Tl3NpSb3Se8 in R-3m was studied in r2SCAN+rVV10, where its mean electron mass equals 0.20 m_e. KLiNp2Br8 in P-1 was studied in r2SCAN+rVV10, where its electron density of states mass equals 12 m_e, its effective density of conduction states at 300 K equals 9.8e+20 per cm³, its distance to the next conduction band of its spin equals 0.00 eV, its distance to the conduction bottom of the other spin equals 0.82 eV, its hole mass equals 5.3 m_e and its hole density of states mass equals 3.6 m_e.